rev-vdW-DF2 run on reaction TaH2Cp2* → TaHCp2* + H* on Si-terminated TaSi2(10-12) (remark: this method missed its lab check; the barrier may be too low, as DFT didn't follow the whole path; the barrier may be far too high, as the path may not begin at the reactant's lowest pose) finished: reaction barrier measured from the adsorbed reactant = 0.84 eV
RPBE//rev-vdW-DF2 run on the reaction CC(O)CO* → CC(C)O* + O* on Mo(111) finished: reaction barrier measured from the adsorbed reactant = 0.84 eV
rev-vdW-DF2 run on the reaction CH3C(O)CHC(CH2)O* → CH3C(O)CHCCH2* + O* on Al/Ir-terminated IrAl(110) (remark: this method missed its lab check) finished: reaction barrier measured from the adsorbed reactant = 1.01 eV
rev-vdW-DF2 run on elementary step SiH2OCH(CH2N(CH3)2)(CH3)* → SiH2* + dmap* over Ni(111), dmap: 1-dimethylamino-2-propoxide (remark: this method missed its lab check) finished: reaction barrier measured from the adsorbed reactant = 0.86 eV
RPBE//rev-vdW-DF2 run on reaction chain-C6* → CCCC* + C2* on Si-terminated C54-TiSi2(111), chain-C6: a chain of bare carbon atoms (remark: the surface itself rearranges) finished: reaction barrier measured from the adsorbed reactant = 1.15 eV
rev-vdW-DF2 run on the reaction Ru(acac)* → Ru(CH3C(O)CC(CH3)O)* + H* on Al-terminated RuAl(100), acac: acetylacetonate (remark: this method missed its lab check; the barrier may be too low, as DFT didn't follow the whole path) finished: reaction barrier measured from the adsorbed reactant = 1.26 eV
optB88-vdW//rev-vdW-DF2 run on decomposition of adsorbed BN(C(CH3)(NCH3))(CH3) to adsorbed Me-amd and an adsorbed boron atom on Rh(111), Me-amd: N,N'-dimethylacetamidinate (remark: the same calculation in rev-vdW-DF2 missed its lab check) finished: reaction barrier measured from the adsorbed reactant = 1.46 eV
rev-vdW-DF2 run on the reaction CH2CHCCH* → CHCHCCH* + H* on Co/Si-terminated CoSi2(110) (remark: this method missed its lab check) finished: reaction barrier measured from the adsorbed reactant = 0.71 eV, E_a,app (from the gas-phase reactant) = -2.08 eV
rev-vdW-DF2 run on cyclo[CH(SiH)CHCHCHCH]* → cyclo[CH(Si)CHCHCHCH]* + H* on Si-terminated RhSi(011) (MnP type, b < a < c) (remark: this method missed its lab check) finished: reaction barrier measured from the adsorbed reactant = 0.45 eV
RPBE//rev-vdW-DF2 run on SiHCH2CHCH2* dissociation into CH2CHCH2* and SiH* on the Co/Si-terminated CoSi(100) surface finished: reaction barrier measured from the adsorbed reactant = 1.11 eV
rev-vdW-DF2 run on reaction Ru(EtCp)(dmpd)* → Ru(dmpd)* + (EtCp)* on Ru(0001) precovered with 0.6 (EtCp) per nm², 1.59 nm² cell, dmpd: 2,4-dimethylpentadienyl (remark: this method missed its lab check on clean surfaces' barriers; DFT didn't follow the whole path; the saddle is mainly another motion than the bond's breaking) finished: reaction barrier measured from the adsorbed reactant = 1.10 eV
optB88-vdW//rev-vdW-DF2 run on decomposition of surface-bound Ir(cyclo-C(CHCH3)CHCHCHCH) to adsorbed Ir and adsorbed cyclo-C(CHCH3)CHCHCHCH on iridium (111) (remark: the same calculation in rev-vdW-DF2 missed its lab check) finished: reaction barrier measured from the adsorbed reactant = 1.17 eV
optB88-vdW//rev-vdW-DF2 run on loss of bromine from Al(CH3CH(CH2)CH3)3Br* to form Al(CH3CH(CH2)CH3)3* and Br* on aluminum-terminated Al3Ti(110) (remark: the same calculation in rev-vdW-DF2 missed its lab check) finished: reaction barrier measured from the adsorbed reactant = 0.46 eV
optB88-vdW//rev-vdW-DF2 run on SiHN(C(CH3)(NCH3))(CH3)* → SiN(C(CH3)(NCH3))(CH3)* + H* on the Si-terminated IrSi(011) surface (b < a < c) (remark: the same calculation in rev-vdW-DF2 missed its lab check) finished: reaction barrier measured from the adsorbed reactant = 0.72 eV
rev-vdW-DF2 run on decomposition of surface-bound Mo(CO)5 to surface-bound Mo(CO)4 and CO on silicon-terminated Mo3Si(110) (remark: this method missed its lab check; a bond is so stretched that an adsorbate may be little more than its pieces; the saddle is mainly another motion than the bond's breaking) finished: reaction barrier measured from the adsorbed reactant = 0.28 eV
r²SCAN+rVV10//rev-vdW-DF2 run on surface reaction [Al(CH3CH(CH2)CH3)F]_ad → [Al(CH3CH(CH2)CH3)]_ad + F_ad on γ-TiAl(110) terminated by Al (remark: the same calculation in rev-vdW-DF2 missed its lab check; the slab's lower magnetic state isn't used) finished: reaction barrier measured from the adsorbed reactant = 0.50 eV